Computed values

r²SCAN+rVV10 with HSE06 band edges predicts that the cubic CaS(100)/tetragonal CaHI(001) interface, lattice match 2 has a valence band discontinuity ΔE$_{v}$ (positive if higher in CaS) of 1.09 eV and a conduction band discontinuity ΔE$_{c}$ (positive if higher in CaS) of 0.573 eV.

r²SCAN+rVV10 with HSE06 band edges predicts that the tetragonal WO$_{3}$(001)/M'-GdTaO$_{4}$(001) interface (remark: 4f levels left out) has a valence band discontinuity ΔE$_{v}$ (positive if higher in WO$_{3}$) of -0.526 eV and a conduction band discontinuity ΔE$_{c}$ (positive if higher in WO$_{3}$) of -4.46 eV.

r²SCAN+rVV10 with HSE06 band edges gives the cubic GaN(110)/cubic SiGe(110) interface a valence band discontinuity ΔE$_{v}$ (positive if higher in GaN) of -2.22 eV and a conduction band discontinuity ΔE$_{c}$ (positive if higher in GaN) of -0.229 eV.

r²SCAN+rVV10 with HSE06 band edges predicts that the zinc-blende AlSb(111)B/rhombohedral GeSb$_{2}$Te$_{4}$(0001) interface has a valence band discontinuity ΔE$_{v}$ (positive if higher in AlSb) of 0.376 eV and a conduction band discontinuity ΔE$_{c}$ (positive if higher in AlSb) of 1.70 eV.